Simulation summary

MoRu [P-6m2], at 5 GPa
functional: r2SCAN
softest optical mode frequency at q = 0 (negative if unstable): 130.7 1/cm

In3GaN4 [P3m1], +2% biaxial strain in the (0001) plane, other dimensions held
functional: SCAN
theoretical band-gap energy: 0.00 eV